DFT results

Compound	Symmetry	Case	Functional	Remark	Calculated band gap [eV]	experiment
orthorhombic AgAlSTe	I2₁2₁2₁	-	HSE06	-	1.9	-
hexagonal Fe₆CSi₂	P6̄2m	non-spin-polarized	HSE06	-	0.0	-
tetragonal Ir₄CuZnGa₂	P4/mmm	-	HSE06	-	0.0	-
tetragonal TiWCo₄Ag₂	P4̄m2	-	LDA (VWN)	-	0.0	-
HfRhPb	Pnma	-	HISS	-	0.0	-
BaCu2Ge	P63/mmc	-	HSE06	-	0.0	-
monoclinic C₆H₄Br₂S	P2₁/c	at 0.5 GPa	r²SCAN+D3(BJ)	-	2.7	-
trigonal Tl₂LiMnH₆	P3̄m1	at 2 GPa	HSE12s	doubtful	1.0	-
rhombohedral Ta₇Pd₆	R3̄m	-	v2-sregTM	-	0.0	-
moganite (silicon dioxide)	-	+1.6% biaxial strain parallel to (010)	HSE06	-	7.7	unstrained SiO2 (phase not stated): band gap 9.0 eV (300 K)
TlGaSSe	P63mc	+3.6% uniaxial strain along [11-20], other dimensions held	HSE06+D3	-	0.8	-
orthorhombic Ti₂TaRu₃	Cmmm	-	LDA (VWN)	-	0.0	-
HfFe4Zr	F-43m	+2% uniaxial strain along [001]	HSE06	-	0.0	-
monoclinic Li₃MgPd₄Zn₄	Cm	-	BLYP	-	0.0	-
TiAu3	Pm-3m	-	PBEsol	-	0.0	-
orthorhombic Li₂PbO₃ (lithium metaplumbate)	Cmc2₁	in the Li₂GeO₃ lattice	HSE06@PBE	-	2.4	-
monoclinic InGaB₄As₆	Cm	-3% uniaxial strain parallel to [001]	HSE06	-	0.7	-
cubic Sc₅AgS₈	F4̄3m	-0.5% biaxial strain parallel to (111)	HSE06	-	2.4	-
Sb4Ta2O11	P-1	+3% biaxial strain in the (001) plane, other dimensions held	r²SCANh	-	3.8	-
Sr2Pd3ZnGe4	P-4m2	+1% uniaxial strain along [001], other dimensions held	HSE06	-	0.0	-
HfW2O8	P-3m1	-	HSE06+D3(BJ)	-	5.1	-
trigonal MgPb₃Sn₂S₆	P3m1	-	PBE0	-	0.9	-
monoclinic ZrTaSn₂S₈	P2/m	-1.2% biaxial strain parallel to (100)	HSE06+D3(BJ)	-	0.0	-
orthorhombic AgAuGa₂Se₄	Aem2	-	r2SCAN	-	0.0	-